r2SCAN+rVV10 with HSE06 band edges predicts that a Re dopant on a Mo site (ReMo) in 2H-molybdenum diselenide (growth conditions most conducive to defect formation) (remark: The perfect crystal gains by a distortion that a defect or a carrier set off in another calculation, so it is probably unstable at 0 K, and these numbers are for the undistorted form) has a defect formation energy of the +1 charge state for E_F at the valence band edge of -0.03 eV, a defect formation energy of the 0 charge state for E_F at the valence band edge of 0.94 eV and a defect formation energy of the -1 charge state for E_F at the valence band edge of 2.32 eV.
HSE gives AcH2Br in P-3m1 a computed electronic band gap of a single layer of 3.76 eV.
r2SCAN+rVV10 with HSE06 band edges predicts that a Fe dopant on a Zn site (FeZn) in Sr2ZnBiP in P21/m has an unpaired-electron count n_unp at a net charge of 0 of 4 and an unpaired-electron count n_unp at a net charge of -1 of 3.
HSE predicts that a (010) slab of Ca3MgO4 in Pmmm (Ca2O2-terminated, with CaMgO2 beneath, from the bulk band edges) has an IP of 4.53 eV.
r²SCAN gives a (101) slab of V7Ga in I4/mmm (Ga-terminated, with V beneath) a WF of 4.61 eV.
r2SCAN+U gives a (10-11) slab of Cu2GaCrO4 in P-3m1 (terminated by a half-occupied layer of O, with a half-occupied layer of CuO, a half-occupied layer of Cr, a half-occupied layer of CuO, a half-occupied layer of O and Ga beneath) an occupied surface-state energy referenced to the valence band top of 0.67 eV, an unoccupied surface-state position below the conduction band edge of 0.16 eV and an isotropic surface stress f (tensile positive) of 0.4 N/m.
r2SCAN+rVV10 predicts that a (001) slab of C7H7NO5U in P-1 (terminated by 2 H, with H beneath) has a computed E_g(surface) of 2.31 eV.
r2SCAN with HSE06 band edges gives O on the N site (ON) in Ba3ZnON2 in P4/mmm (remark: further charges may be stable) a trap level E_t − E_v (+/0) of 1.29 eV and a trap depth E_c − E_t (+/0) of 0.00 eV.
r2SCAN with HSE06 band edges predicts that a Ti dopant on a Ta site (TiTa) in Ca2Ta2O7 (calcium pyrotantalate) in C2/m (growth conditions most conducive to defect formation) (remark: further charges may be stable) has a defect formation energy of the +1 charge state for E_F at the valence band edge of 0.85 eV, a defect formation energy of the 0 charge state for E_F at the valence band edge of 2.05 eV and a defect formation energy of the -1 charge state for E_F at the valence band edge of 3.35 eV.
r2SCAN+rVV10 gives MnTiSe4 in P2/m a net moment μ_net of the free-standing layer of 3.06 μB per formula unit, a layer thickness between outermost atomic planes of 3.02 Å, a layer strain upon isolation from the bulk of -0.4 %, an interlayer spacing in the crystal of 6.02 Å and a shortest interlayer contact of 3.67 Å.
PBE0 predicts that the C-Y pair (CO–YHf) in m-hafnium dioxide has an association energy for C_O (q = +4) + Y_Hf (q = -1) → (C_O–Y_Hf) (q = +3) (> 0 is attractive) of 1.08 eV, an association energy for C_O (q = +3) + Y_Hf (q = -1) → (C_O–Y_Hf) (q = +2) (> 0 is attractive) of 1.09 eV, an association energy for C_O (q = +1) + Y_Hf (q = -1) → (C_O–Y_Hf) (q = 0) (> 0 is attractive) of 0.59 eV, an association energy for C_O (q = -1) + Y_Hf (q = -1) → (C_O–Y_Hf) (q = -2) (> 0 is attractive) of -0.23 eV and an association energy for C_O (q = -2) + Y_Hf (q = -1) → (C_O–Y_Hf) (q = -3) (> 0 is attractive) of -0.92 eV.
r²SCAN predicts that a (111) slab of CsCl-type IrAl (Al-terminated, with Ir beneath) has a WF of 4.77 eV.
r2SCAN+U+rVV10 gives FePtBr6 in C2/c a volume per atom of 27.2 A^3/atom.
r2SCAN with HSE06 band edges gives Sn on Bi's site in Bi3In5S12 in C2/m (site 4i at 0.45 0 0.29) a ZPL position for electron capture by a center of charge 0 of 1.36 eV, a relaxation energy for electron capture in charge state 0 of 0.52 eV, a mean phonon energy ħω for electron capture at q = 0 of 24 meV, a lower-bound Huang-Rhys factor for capture of an electron by the defect with charge 0 of 21.3, a classical ΔE_b for nonradiative electron capture at charge 0 of 0.34 eV and an emission maximum assuming radiative electron capture by a center of charge 0 of 0.84 eV.
PBE0 predicts that C on Al's site next to Hf on Al's site in alpha-Al2O3 in R-3c (remark: C_Al–Hf_Al(0) has rearranged away from the named sites) has a trap level E_t − E_v (2+/0) of 4.65 eV.
HSE predicts that the (001) surface of Sr3CaCu4O8 in Pmmm (ending in SrO over CuO and CaO, from the bulk band edges) has an IP of 3.89 eV.